Simulation summary

crystal	case	method	remark	log10 of the equilibrium fractional coverage by the intact molecule at 250 °C, ignoring reactions
clean TiN(100) surface	bis(ethylcyclopentadienyl)ruthenium adsorbed on a full inhibitor layer of CF3C2H4SH (bound by CF3C2H4SH → C3H4SF3* + ½ H2; 5.6 per nm²), 1.78 nm² periodic slab, gas held at 10 Pa	transition-state theory on r2SCAN+rVV10	not checked against measurements; with estimated vibrations	-8.5
amorphous HfO2 surface with an OH density of 6.7 nm⁻²	HfCl4 adsorbed on a full inhibitor layer of butylamine (bound by BuNH2 + OH* → C4H10N* + H2O; 4.2 per nm²), 1.19 nm² periodic slab, gas held at 10 Pa	transition-state theory on HSE06-D3(BJ)//r2SCAN+rVV10	not checked against measurements; it binds more strongly between the inhibitors; one patch of a glass that a learned potential made; rates may be too high at low temperature; with estimated vibrations	-5.3
amorphous SiO2 surface with an OH density of 4.1 nm⁻²	tris(cyclopentadienyl)lanthanum adsorbed on a full inhibitor layer of (dimethylamino)trimethylsilane (bound by SiMe3(NMe2) + H* → SiC3H9* + C2H7N; 2.8 per nm²), 1.45 nm² periodic slab, gas held at 10 Pa	transition-state theory on HSE06-D3(BJ)//r2SCAN+rVV10	not checked against measurements; one patch of a glass that a learned potential made; the slab has a lower form; with estimated vibrations	-5.5
clean (111) surface of copper	bis(cyclopentadienyl)dimethylhafnium adsorbed on a full inhibitor layer of 3-hexyne (bound by hexyne → C6H9* + ½ H2; 2.7 per nm²), less one molecule per cell,, 1.48 nm² periodic slab, gas held at 10 Pa	transition-state theory on rev-vdW-DF2//r2SCAN+rVV10	not checked against measurements; with estimated vibrations	-6.5
bare W(110)	Mo(CO)6 adsorbed on a full inhibitor layer of (dimethylamino)dimethyl(octyl)silane (bound by SiMe2(nOct)(NMe2) → SiC11H26N* + CH3*; 1.3 per nm²), less one molecule per cell,, 1.48 nm² cell, gas at 10 Pa	transition-state theory on optB88-vdW//r2SCAN+rVV10	not checked against measurements; with estimated vibrations	-8.2